First-principles data

- MgLaSn (space group P63/mmc, no. 194), neutral Mg monovacancy (VMg), 36-atom supercell, elemental reference states: LDA (remark: doubtful: it includes the strain energy of another functional's geometry) defect formation energy 0.79 eV
- ordered Ga0.25Al0.75P0.5As0.5 (space group P3m1, no. 156), neutral Al monovacancy (VAl) (next to 1 As and 3 P), 32-atom supercell, elemental reference states: PET-OMat-S (machine-learned potential) defect formation energy 4.41 eV
- AuInCr4S8 (space group F-43m, no. 216), neutral Au on the Cr site (AuCr), 28-atom supercell, elemental reference states: LDA (remark: doubtful: it includes the strain energy of another functional's geometry) defect formation energy 1.86 eV
- ZnGa5O8 (space group I-4m2, no. 119), neutral Ga monovacancy (VGa) (6-fold site), 28-atom supercell, elemental reference states: LDA (remark: doubtful: it includes the strain energy of another functional's geometry) defect formation energy 2.68 eV
- Hf2ZrCo4Si4 (space group Immm, no. 71), neutral H interstitial (H_i), 33-atom supercell, elemental reference states: PBEsol defect formation energy -0.09 eV
- CaTi2IrO8 (space group Cmmm, no. 65), neutral Ir on the Ti site (IrTi), 24-atom supercell, elemental reference states: r2SCAN defect formation energy 6.87 eV
- Ca2BiSb (space group R3m, no. 160), neutral native Bi interstitial (Bi_i), 32-atom supercell, elemental reference states: vdW-DF3-opt2 (remark: doubtful: it includes the strain energy of another functional's geometry) defect formation energy 0.50 eV
- Hf5IrGa2 (space group Fmmm, no. 69), neutral Ir monovacancy (VIr), 32-atom supercell, elemental reference states: PBEsol defect formation energy 3.95 eV